Simulation summary

- CaS (P63/mmc), -0.5% uniaxial strain along [11-20]: DD-PBE0 calculated lowest direct bandgap 4.264 eV; vs experiment: unstrained CaS (NaCl structure, Fm-3m): smallest direct gap 5.34 eV (2 K, at X)
- HfTa3C2As2 (P3m1): HSE06 calculated bandgap energy 0.00 eV
- La2Ag4ZnIn3 (Amm2), +2.25% [100]/[010] shear strain: HSE12 strain energy 1.607 meV atom⁻¹, shear component of the stress tensor 0.903 GPa
- Ag4S3 (I4_1/amd): MACE-MPA-0 (machine-learned potential) Hill-averaged shear modulus GH 6.12 GPa, E_VRH 17.60 GPa, C11 58.20 GPa, C12 30.21 GPa, C13 49.96 GPa, C33 98.11 GPa